Simulation summary

| crystal | space group | system | theory | result |
|---|---|---|---|---|
| KFeTi2F11 | C2/m, monoclinic | - | r2SCAN | largest on-site spin moment 3.780 Bohr magnetons |
| HfMoCN | P-6, hexagonal | at a pressure of 4 GPa | PW91 | density of states within about 0.4 eV of the Fermi energy 0.315 states/eV per atom |
| ordered Sn0.25Si0.25Ge0.5 | P-4m2, tetragonal | - | PBEsol | V/N 24.6 Å3/atom |
| Cd3HgS3Se | Pm, monoclinic | -1.5% [001] uniaxial strain | PBEsol | CBM effective mass 0.06 m0 |